Computed values

formula & space group & case & method & result \\
\hline
intermetallic TiMoAl6 & P4/mmm & V_Ti⁰, periodic cell with 32 atoms & DFT-LDA & D(E) averaged from about 0.4 eV below to about 0.4 eV above E_F 0.439 states/eV per atom \\
BaNbAs & P4/nmm & neutral Ba vacancy, 24-atom cell & MS-PBEl & D(E) averaged from about 0.4 eV below to about 0.4 eV above E_F 0.453 states/eV per atom \\
intermetallic Ru2Pt2NiAl5 & P4/mmm & - & r2SCAN-L & D(E) averaged from about 0.4 eV below to about 0.4 eV above E_F 0.395 states/eV per atom \\
intermetallic Y3CuAl3 & P-1 & - & r2SCAN+SOC & D(E) averaged from about 0.4 eV below to about 0.4 eV above E_F 0.738 states/eV per atom \\
AlO6Si2 & C222 & H_i⁰, periodic cell with 36 atoms & GGA-PBEsol & D(E) averaged from about 0.4 eV below to about 0.4 eV above E_F 0.528 states/eV per atom \\
CHf6N7Zr2 & Pmmm & V_Zr⁰ (next to 2 C and 4 N), periodic cell with 32 atoms & GGA-PBEsol & D(E) averaged from about 0.4 eV below to about 0.4 eV above E_F 0.242 states/eV per atom \\
Sr3Cu2AgZn3 & P-62c & - & BEEF-vdW & D(E) averaged from about 0.4 eV below to about 0.4 eV above E_F 0.598 states/eV per atom \\
GeS5Sc6 & C2/m & - & MS0 & D(E) averaged from about 0.4 eV below to about 0.4 eV above E_F 0.420 states/eV per atom \\
intermetallic Pt5Sn2 & P4/mmm & Bi_Sn (12-fold site), doped with 12.5% bismuth & DFT-LDA & D(E) averaged from about 0.4 eV below to about 0.4 eV above E_F 0.320 states/eV per atom \\
rock-salt HfN & Fm-3m & Rh_Hf, site fraction 1/16 & LDA+U & D(E) averaged from about 0.4 eV below to about 0.4 eV above E_F 0.405 states/eV per atom; total spin magnetic moment of the cell 0.075 Bohr magnetons; largest local magnetic moment (spin contribution) 0.050 Bohr magnetons \\
1T-S2V & - & Br_S, site fraction 1/18 & rVV10 & D(E) averaged from about 0.4 eV below to about 0.4 eV above E_F 0.649 states/eV per atom; spin polarization around the Fermi energy 10.77 %; total spin magnetic moment of the cell 2.507 Bohr magnetons; largest local magnetic moment (spin contribution) 0.553 Bohr magnetons \\
CoSi4 (cobalt silicide) & P3121 & Ge_Si (site 2 of 3), site fraction 1/24 & HISS & D(E) averaged from about 0.4 eV below to about 0.4 eV above E_F 0.166 states/eV per atom \\
Ca2RhAu3Ga4 & P-4m2 & - & GGA-PBEsol & D(E) averaged from about 0.4 eV below to about 0.4 eV above E_F 0.417 states/eV per atom \\
As4Ga5N & Imm2 & V_Ga⁰ (next to 1 N), periodic cell with 30 atoms & OFR2 & D(E) averaged from about 0.4 eV below to about 0.4 eV above E_F 0.270 states/eV per atom \\
B2PV5 & I4/mcm & neutral vanadium-on-P antisite defect, periodic cell with 32 atoms & r2SCAN meta-GGA & D(E) averaged from about 0.4 eV below to about 0.4 eV above E_F 0.453 states/eV per atom \\
C3N4Nb6Ta & Cm & O_N (site 4 of 4), site fraction 1/12 & vdW-DF-cx & D(E) averaged from about 0.4 eV below to about 0.4 eV above E_F 0.456 states/eV per atom \\
CaAu2In & Fm-3m & - & r2SCAN+SOC & D(E) averaged from about 0.4 eV below to about 0.4 eV above E_F 0.352 states/eV per atom \\
intermetallic MoAl5 & R-3c & Ga_Al (next to 9 Al and 3 Mo), site fraction 1/40 & r2SCAN+rVV10 & D(E) averaged from about 0.4 eV below to about 0.4 eV above E_F 0.242 states/eV per atom \\
BiC2SnY4 & P-6m2 & - & GGA-PBEsol & D(E) averaged from about 0.4 eV below to about 0.4 eV above E_F 0.349 states/eV per atom \\
PdNi2Ge4 (palladium nickel germanide) & R-3m & V_Ge⁰ (10-fold site), periodic cell with 28 atoms & HSE06 hybrid DFT & D(E) averaged from about 0.4 eV below to about 0.4 eV above E_F 0.269 states/eV per atom \\
intermetallic Hf3Rh2Al3 & P-62m & - & optB86b-vdW & D(E) averaged from about 0.4 eV below to about 0.4 eV above E_F 0.506 states/eV per atom \\
MgGa & P-1 & Cd substituting for Ga, 1 in 16 & DFT-LDA & D(E) averaged from about 0.4 eV below to about 0.4 eV above E_F 0.325 states/eV per atom \\
intermetallic Mg4Pd3Cu & C2/m & - & HSE12 & D(E) averaged from about 0.4 eV below to about 0.4 eV above E_F 0.286 states/eV per atom \\
intermetallic YPd2Zn4 & P42/mnm & V_Zn⁰, periodic cell with 28 atoms & SOGGA & D(E) averaged from about 0.4 eV below to about 0.4 eV above E_F 0.408 states/eV per atom \\